{"formula": "Ti2SbP", "sg": "P63/mmc, no. 194", "xc": "DFT (r2SCAN)", "ħω_p (intraband, unscreened) [eV]": 2.32, "energy of the lowest plasmon mode [eV]": 18.82, "absorptance averaged over the solar spectrum in the opaque limit [%]": 48, "T_vis of a 10 nm film [%]": 31, "hyperbolic spectral bandwidth Δ(ħω) [eV]": 0.00, "mean interband ε″ (800–2500 nm)": 35}
{"formula": "La-Mg-Zn compound La2Mg6Zn3", "sg": "P-62m, no. 189", "xc": "DFT (r2SCAN)", "ħω_p (intraband, unscreened) [eV]": 3.53, "smallest principal Drude plasma energy ħω_p [eV]": 2.83, "energy of the lowest plasmon mode [eV]": 11.23, "Q_LSP (−ε′/ε″) at 633 nm": 0.67, "absorptance averaged over the solar spectrum in the opaque limit [%]": 31, "T_vis of a 10 nm film [%]": 30}
{"formula": "Ti-Cr-Ni compound Ti2CrNi", "sg": "Fm-3m, no. 225", "xc": "DFT (r2SCAN)", "ħω_p (intraband, unscreened) [eV]": 3.11, "energy of the lowest plasmon mode [eV]": 9.87, "Q_LSP (−ε′/ε″) at 633 nm": 0.07, "absorptance averaged over the solar spectrum in the opaque limit [%]": 37, "T_vis of a 10 nm film [%]": 18, "mean interband ε″ (800–2500 nm)": 62}
{"formula": "lanthanum yttrium tin oxide (La2YSnO)", "sg": "P4/mmm, no. 123", "xc": "DFT (r2SCAN)", "ħω_p (intraband, unscreened) [eV]": 3.91, "smallest principal Drude plasma energy ħω_p [eV]": 3.79, "energy of the lowest plasmon mode [eV]": 12.90, "absorptance averaged over the solar spectrum in the opaque limit [%]": 45, "T_vis of a 10 nm film [%]": 35, "hyperbolic spectral bandwidth Δ(ħω) [eV]": 0.00}
{"formula": "iron aluminum carbide (Fe4Al2C)", "sg": "I41/amd, no. 141", "xc": "DFT (r2SCAN)", "ħω_p (intraband, unscreened) [eV]": 2.03, "energy of the lowest plasmon mode [eV]": 17.53, "absorptance averaged over the solar spectrum in the opaque limit [%]": 49, "T_vis of a 10 nm film [%]": 27, "mean interband ε″ (800–2500 nm)": 31}
{"formula": "In-Sn compound In2Sn", "sg": "C2/m, no. 12", "xc": "DFT (r2SCAN)", "ħω_p (intraband, unscreened) [eV]": 7.54, "smallest principal Drude plasma energy ħω_p [eV]": 6.56, "energy of the lowest plasmon mode [eV]": 11.89, "Q_LSP (−ε′/ε″) at 633 nm": 1.4, "absorptance averaged over the solar spectrum in the opaque limit [%]": 15, "T_vis of a 10 nm film [%]": 13}
{"formula": "Zn-In compound Zn7In6", "sg": "R-3m, no. 166", "xc": "DFT (r2SCAN)", "ħω_p (intraband, unscreened) [eV]": 6.37, "smallest principal Drude plasma energy ħω_p [eV]": 6.28, "energy of the lowest plasmon mode [eV]": 11.32, "Q_LSP (−ε′/ε″) at 633 nm": 1.2, "absorptance averaged over the solar spectrum in the opaque limit [%]": 16, "T_vis of a 10 nm film [%]": 11}
{"formula": "La-Ag-Au compound La6AgAu5", "sg": "Immm, no. 71", "xc": "DFT (r2SCAN)", "ħω_p (intraband, unscreened) [eV]": 4.62, "smallest principal Drude plasma energy ħω_p [eV]": 4.51, "energy of the lowest plasmon mode [eV]": 10.50, "Q_LSP (−ε′/ε″) at 633 nm": 0.25, "absorptance averaged over the solar spectrum in the opaque limit [%]": 38, "T_vis of a 10 nm film [%]": 34}
{"formula": "Y3ScC2Te2", "sg": "P3m1", "xc": "DFT (r2SCAN)", "ħω_p (intraband, unscreened) [eV]": 1.72, "smallest principal Drude plasma energy ħω_p [eV]": 1.10, "energy of the lowest plasmon mode [eV]": 16.13, "absorptance averaged over the solar spectrum in the opaque limit [%]": 64, "T_vis of a 10 nm film [%]": 36, "hyperbolic spectral bandwidth Δ(ħω) [eV]": 0.00}
{"formula": "Y-Rh-In compound Y4RhIn3", "sg": "P4/mmm, no. 123", "xc": "DFT (r2SCAN)", "ħω_p (intraband, unscreened) [eV]": 3.57, "smallest principal Drude plasma energy ħω_p [eV]": 2.22, "energy of the lowest plasmon mode [eV]": 12.25, "absorptance averaged over the solar spectrum in the opaque limit [%]": 44, "T_vis of a 10 nm film [%]": 25, "hyperbolic spectral bandwidth Δ(ħω) [eV]": 0.00}
{"formula": "Ir3Ge2", "sg": "Cmcm", "xc": "DFT (r2SCAN)", "ħω_p (intraband, unscreened) [eV]": 3.66, "smallest principal Drude plasma energy ħω_p [eV]": 2.05, "energy of the lowest plasmon mode [eV]": 22.73, "absorptance averaged over the solar spectrum in the opaque limit [%]": 47, "T_vis of a 10 nm film [%]": 20, "hyperbolic spectral bandwidth Δ(ħω) [eV]": 0.25}
{"formula": "magnesium scandium hafnium nitride (MgScHf2N4)", "sg": "Imma, no. 74", "xc": "DFT (r2SCAN)", "ħω_p (intraband, unscreened) [eV]": 4.96, "smallest principal Drude plasma energy ħω_p [eV]": 4.68, "energy of the lowest plasmon mode [eV]": 1.89, "width of the transparency window above the plasmon [eV]": 1.18, "absorptance averaged over the solar spectrum in the opaque limit [%]": 49, "T_vis of a 10 nm film [%]": 94}